AgAlSiS4 (I-4, No. 82)
functional: DFT-r2SCAN
hole mass (harmonic mean over directions): 1.038 m_e
shear modulus (Hill average): 22.97 GPa
Young's modulus (Hill average): 58.67 GPa
elastic constant C11: 66.43 GPa
elastic constant C12: 24.87 GPa

In4AlAs4Sb (R3m, No. 160)
functional: DFT-r2SCAN
energy of formation: -0.36 eV/atom

LaAu2ZnGa (F222, No. 22)
functional: DFT-r2SCAN
density of states within about 0.4 eV of the Fermi level: 0.572 states/eV per atom

WGe5C6 (C222)
functional: DFT-HSE06
volume: 12.3 Å³/atom

SnTeHBr (R3m, No. 160)
functional: r²SCAN+D3(BJ)
volume: 23.3 Å³/atom

ScZr4Tl (Cmmm)
functional: DFT-HSE06
calculated band gap: 0.00 eV

Ir4Cu3 (R3, No. 146), at 10 GPa
functional: optB86b-vdW
density of states within about 0.2 eV of the Fermi level: 0.944 states/eV per atom

BaCdCu (P-6m2)
functional: PET-OMat-S (machine-learned potential)
remark: without LO-TO splitting
top optical phonon: 132 cm-1

Cu2Al (Cmc21, No. 36)
functional: DFT-PBEsol
volume: 12.7 Å³/atom

ScAlO3 (P21/m)
functional: DFT-r2SCAN
remark: without LO-TO splitting
top optical phonon: 816 cm-1

Sn4SSe2Te (P4mm, No. 99)
functional: WC
remark: doubtful: it includes the strain energy of another functional's geometry
energy of formation: -0.38 eV/atom

Rb3Ag3Sb2 (R-3m, No. 166)
functional: DFT-HSE06
calculated smallest direct gap: 1.909 eV

Ru2CuAl3 (P3m1, No. 156), on the lattice of Ag2CuAl3
functional: DFT-r2SCAN
phonon-limited resistivity at 300 K: 100.0 μΩ cm

AgIn3As2Se2 (P-4m2, No. 115)
functional: DFT (LDA)
shear modulus (Hill average): 20.56 GPa
Young's modulus (Hill average): 55.44 GPa
elastic constant C11: 95.74 GPa
elastic constant C12: 35.25 GPa
elastic constant C13: 51.77 GPa
elastic constant C33: 77.97 GPa

Cu2GaBSe4 (I-4)
functional: PBEsol+D3(BJ)
energy of formation: -0.24 eV/atom

Pt2SSe (P-4m2), -3% uniaxial strain along [110], other dimensions held
functional: DFT-HSE06
lowest optical phonon at the zone centre (negative if imaginary): 104.0 cm⁻¹